DFT results

Os (space group P6_3/mmc), isolated [10-10] nanowire with a diameter of 0.48 nm, made, 6 atoms per repeat, 300 K, current along the wire | PBEsol on rescaled r2SCAN geometries (remark: not checked against measurements) | ballistic conductance: 3.68 G₀ | ballistic conductance per cross-sectional area: 1.62 ×10¹⁵ S/m² | ratio to the bulk's ballistic conductance per area: 1.42 | ratio to the bulk's conductivity (at the same constant relaxation time): 0.523 | share of the ballistic conductance in the majority spin channel: 49 %
MoSi2 (space group I4/mmm), isolated [110] nanowire with a diameter of 0.82 nm, made, 18 atoms per repeat, as Mo6Si12, 300 K, current along the wire | RPBE on rescaled r2SCAN geometries (remark: not checked against measurements; functionals differ widely on its moments; its moments gain little, and may vanish with more k-points) | ballistic conductance: 5.88 G₀ | ballistic conductance per cross-sectional area: 0.843 ×10¹⁵ S/m² | ratio to the bulk's ballistic conductance per area: 7.28 | ratio to the bulk's conductivity (at the same constant relaxation time): 5.25
Ta (space group Im-3m), isolated [110] nanowire with a diameter of 0.63 nm, made, 8 atoms per repeat, 300 K, current along the wire | PBEsol + non-self-consistent spin-orbit coupling on rescaled r2SCAN geometries (remark: not checked against measurements; functionals differ widely on its moments; its moments gain little, and may vanish with more k-points) | ballistic conductance (Fermi level shifted by -0.2 eV): 5.30 G₀ | ballistic conductance (Fermi level shifted by -0.1 eV): 5.74 G₀ | ballistic conductance (Fermi level shifted by +0.1 eV): 4.03 G₀ | ballistic conductance (Fermi level shifted by +0.2 eV): 3.85 G₀
W (space group Im-3m), isolated [100] nanowire with a diameter of 0.62 nm, made, 6 atoms per repeat, 300 K, current along the wire | RPBE on rescaled r2SCAN geometries (remark: not checked against measurements; very sensitive to the Fermi level) | ballistic conductance (Fermi level shifted by -0.2 eV): 8.99 G₀ | ballistic conductance (Fermi level shifted by -0.1 eV): 8.38 G₀ | ballistic conductance (Fermi level shifted by +0.1 eV): 1.62 G₀ | ballistic conductance (Fermi level shifted by +0.2 eV): 2.87 G₀
MoP (space group P-6m2), isolated [0001] nanowire with a diameter of 0.59 nm, made, 6 atoms per repeat, as Mo3P3, 300 K, current along the wire | PBEsol + non-self-consistent spin-orbit coupling on rescaled r2SCAN geometries (remark: not checked against measurements; very sensitive to the Fermi level) | ballistic conductance: 1.04 G₀ | ballistic conductance per cross-sectional area: 0.302 ×10¹⁵ S/m² | ratio to the bulk's ballistic conductance per area: 0.398 | ratio to the bulk's conductivity (at the same constant relaxation time): 0.492
RuSi (space group Pm-3m), isolated [110] nanowire with a diameter of 0.55 nm, made, 8 atoms per repeat, as Ru4Si4, 300 K, current along the wire | RPBE on rescaled r2SCAN geometries (remark: not checked against measurements) | ballistic conductance (Fermi level shifted by -0.2 eV): 3.85 G₀ | ballistic conductance (Fermi level shifted by -0.1 eV): 3.15 G₀ | ballistic conductance (Fermi level shifted by +0.1 eV): 2.22 G₀ | ballistic conductance (Fermi level shifted by +0.2 eV): 3.74 G₀
TaN (space group P-6m2), isolated [10-10] nanowire with a diameter of 0.73 nm, made, 20 atoms per repeat, as Ta10N10, 300 K, current along the wire | RPBE on rescaled r2SCAN geometries (remark: not checked against measurements; gapped, so only thermal carriers conduct and the value is very unsure) | ballistic conductance: 0.313 G₀ | ballistic conductance per cross-sectional area: 0.0562 ×10¹⁵ S/m² | ratio to the bulk's ballistic conductance per area: 1.36 | ratio to the bulk's conductivity (at the same constant relaxation time): 0.461 | share of the ballistic conductance in the majority spin channel: 38 %
TiSi2 (space group Fddd), isolated [001] nanowire with a diameter of 1 nm, made, with a the shortest axis and c the longest, 48 atoms per repeat, as Ti16Si32, 300 K, current along the wire | r2SCAN (remark: not checked against measurements; partly reconstructed from the ideal cut; magnetic here, unlike the bulk, perhaps spuriously; functionals differ widely on its moments; the k-mesh may miscount a channel) | ballistic conductance (Fermi level shifted by -0.2 eV): 1.56 G₀ | ballistic conductance (Fermi level shifted by -0.1 eV): 1.53 G₀ | ballistic conductance (Fermi level shifted by +0.1 eV): 2.43 G₀ | ballistic conductance (Fermi level shifted by +0.2 eV): 2.35 G₀
Au (space group Fm-3m), free-standing 0.57 nm diameter [100] nanowire, 6 atoms per repeat, 300 K, current along the wire | PBEsol + non-self-consistent spin-orbit coupling on rescaled r2SCAN geometries (remark: not checked against measurements; partly reconstructed from the ideal cut) | ballistic conductance: 3.01 G₀ | ballistic conductance per cross-sectional area: 0.933 ×10¹⁵ S/m² | ratio to the bulk's ballistic conductance per area: 1.06 | ratio to the bulk's conductivity (at the same constant relaxation time): 1.04
PtSi (space group Pnma), isolated [001] nanowire with a diameter of 0.76 nm, made, 18 atoms per repeat, as Pt9Si9, 300 K, current along the wire | r2SCAN (remark: not checked against measurements; partly reconstructed from the ideal cut; gapped, so only thermal carriers conduct and the value is very unsure) | ballistic conductance: 0.710 G₀ | ballistic conductance per cross-sectional area: 0.120 ×10¹⁵ S/m² | ratio to the bulk's ballistic conductance per area: 0.308 | ratio to the bulk's conductivity (at the same constant relaxation time): 0.173
Pt (space group Fm-3m), isolated [110] nanowire with a diameter of 0.46 nm, made, 3 atoms per repeat, 300 K, current along the wire | RPBE on rescaled PBEsol geometries (remark: not checked against measurements; functionals differ widely on its moments; its moments gain little, and may vanish with more k-points) | ballistic conductance: 4.56 G₀ | ballistic conductance per cross-sectional area: 2.09 ×10¹⁵ S/m² | ratio to the bulk's ballistic conductance per area: 1.04 | ratio to the bulk's conductivity (at the same constant relaxation time): 1.05 | share of the ballistic conductance in the majority spin channel: 55 %
Al3Sc (space group Pm-3m), free-standing 1.16 nm diameter [110] nanowire, 36 atoms per repeat, as Al27Sc9, 300 K, current along the wire | RPBE on rescaled r2SCAN geometries (remark: not checked against measurements) | ballistic conductance (Fermi level shifted by -0.2 eV): 6.37 G₀ | ballistic conductance (Fermi level shifted by -0.1 eV): 5.41 G₀ | ballistic conductance (Fermi level shifted by +0.1 eV): 4.35 G₀ | ballistic conductance (Fermi level shifted by +0.2 eV): 3.52 G₀
ZrN (space group Fm-3m), isolated [111] nanowire with a diameter of 0.44 nm, made, 10 atoms per repeat, as Zr5N5, 300 K, current along the wire | r2SCAN (remark: not checked against measurements; magnetic here, unlike the bulk, perhaps spuriously) | ballistic conductance (Fermi level shifted by -0.2 eV): 0.0050 G₀ | ballistic conductance (Fermi level shifted by -0.1 eV): 0.0001 G₀ | ballistic conductance (Fermi level shifted by +0.1 eV): 0.0001 G₀ | ballistic conductance (Fermi level shifted by +0.2 eV): 0.0063 G₀
Rh (space group Fm-3m), isolated [100] nanowire with a diameter of 0.64 nm, made, 9 atoms per repeat, 300 K, current along the wire | RPBE on rescaled r2SCAN geometries (remark: not checked against measurements; functionals differ widely on its moments) | ballistic conductance (Fermi level shifted by -0.2 eV): 5.00 G₀ | ballistic conductance (Fermi level shifted by -0.1 eV): 4.04 G₀ | ballistic conductance (Fermi level shifted by +0.1 eV): 4.29 G₀ | ballistic conductance (Fermi level shifted by +0.2 eV): 4.69 G₀
Ni2Si (space group Pnma), free-standing 0.57 nm diameter [010] nanowire, 9 atoms per repeat, as Ni6Si3, 300 K, current along the wire | RPBE on rescaled r2SCAN geometries (remark: not checked against measurements) | ballistic conductance (Fermi level shifted by -0.2 eV): 2.68 G₀ | ballistic conductance (Fermi level shifted by -0.1 eV): 2.69 G₀ | ballistic conductance (Fermi level shifted by +0.1 eV): 1.42 G₀ | ballistic conductance (Fermi level shifted by +0.2 eV): 3.72 G₀
TiN (space group Fm-3m), isolated [110] nanowire with a diameter of 0.49 nm, made, 6 atoms per repeat, as Ti3N3, 300 K, current along the wire | RPBE on rescaled r2SCAN geometries (remark: not checked against measurements; very sensitive to the Fermi level) | ballistic conductance (Fermi level shifted by -0.2 eV): 1.08 G₀ | ballistic conductance (Fermi level shifted by -0.1 eV): 1.01 G₀ | ballistic conductance (Fermi level shifted by +0.1 eV): 2.18 G₀ | ballistic conductance (Fermi level shifted by +0.2 eV): 2.85 G₀
RhAl (space group Pm-3m), isolated [110] nanowire with a diameter of 1.83 nm, made, 84 atoms per repeat, as Al42Rh42, 300 K, current along the wire | PBEsol on rescaled r2SCAN geometries (remark: not checked against measurements; the k-mesh may miscount a channel) | ballistic conductance (Fermi level shifted by -0.2 eV): 9.47 G₀ | ballistic conductance (Fermi level shifted by -0.1 eV): 9.06 G₀ | ballistic conductance (Fermi level shifted by +0.1 eV): 12.0 G₀ | ballistic conductance (Fermi level shifted by +0.2 eV): 12.7 G₀
CoSi2 (space group Fm-3m), isolated [110] nanowire with a diameter of 1.63 nm, made, 63 atoms per repeat, as Co21Si42, 300 K, current along the wire | r2SCAN (remark: not checked against measurements; the k-mesh may miscount a channel) | ballistic conductance (Fermi level shifted by -0.2 eV): 16.6 G₀ | ballistic conductance (Fermi level shifted by -0.1 eV): 15.5 G₀ | ballistic conductance (Fermi level shifted by +0.1 eV): 17.1 G₀ | ballistic conductance (Fermi level shifted by +0.2 eV): 17.0 G₀
RhSi (space group Pnma), free-standing 0.62 nm diameter [001] nanowire, 14 atoms per repeat, as Rh7Si7, 300 K, current along the wire | PBEsol on rescaled r2SCAN geometries (remark: not checked against measurements) | ballistic conductance: 1.06 G₀ | ballistic conductance per cross-sectional area: 0.276 ×10¹⁵ S/m² | ratio to the bulk's ballistic conductance per area: 1.15 | ratio to the bulk's conductivity (at the same constant relaxation time): 1.68
CoAl (space group Pm-3m), isolated [111] nanowire with a diameter of 0.84 nm, made, 24 atoms per repeat, as Al12Co12, 300 K, current along the wire | RPBE on rescaled PBEsol geometries (remark: not checked against measurements) | ballistic conductance: 5.54 G₀ | ballistic conductance per cross-sectional area: 0.752 ×10¹⁵ S/m² | ratio to the bulk's ballistic conductance per area: 1.78 | ratio to the bulk's conductivity (at the same constant relaxation time): 1.11 | share of the ballistic conductance in the majority spin channel: 40 %
Ir (space group Fm-3m), isolated [100] nanowire with a diameter of 1.23 nm, made, 32 atoms per repeat, 300 K, current along the wire | r2SCAN (remark: not checked against measurements) | ballistic conductance (Fermi level shifted by -0.2 eV): 20.3 G₀ | ballistic conductance (Fermi level shifted by -0.1 eV): 17.5 G₀ | ballistic conductance (Fermi level shifted by +0.1 eV): 15.8 G₀ | ballistic conductance (Fermi level shifted by +0.2 eV): 17.0 G₀
CuAl2 (space group I4/mcm), isolated [110] nanowire with a diameter of 0.62 nm, made, 18 atoms per repeat, as Al12Cu6, 300 K, current along the wire | r2SCAN (remark: not checked against measurements; magnetic here, unlike the bulk, perhaps spuriously; another spin state competes) | ballistic conductance: 4.88 G₀ | ballistic conductance per cross-sectional area: 1.24 ×10¹⁵ S/m² | ratio to the bulk's ballistic conductance per area: 1.42 | ratio to the bulk's conductivity (at the same constant relaxation time): 1.29 | share of the ballistic conductance in the majority spin channel: 61 %
NiAl (space group Pm-3m), isolated [100] nanowire with a diameter of 0.79 nm, made, 12 atoms per repeat, as Al6Ni6, 300 K, current along the wire | r2SCAN (remark: not checked against measurements; magnetic here, unlike the bulk, perhaps spuriously; functionals differ widely on its moments; its moments gain little, and may vanish with more k-points) | ballistic conductance (Fermi level shifted by -0.2 eV): 5.69 G₀ | ballistic conductance (Fermi level shifted by -0.1 eV): 5.62 G₀ | ballistic conductance (Fermi level shifted by +0.1 eV): 7.03 G₀ | ballistic conductance (Fermi level shifted by +0.2 eV): 7.16 G₀
Mo2N (space group I41/amd), free-standing 0.48 nm diameter [001] nanowire, 12 atoms per repeat, as Mo8N4, 300 K, current along the wire | PBEsol on rescaled r2SCAN geometries (remark: not checked against measurements) | ballistic conductance (Fermi level shifted by -0.2 eV): 2.29 G₀ | ballistic conductance (Fermi level shifted by -0.1 eV): 2.98 G₀ | ballistic conductance (Fermi level shifted by +0.1 eV): 3.05 G₀ | ballistic conductance (Fermi level shifted by +0.2 eV): 3.89 G₀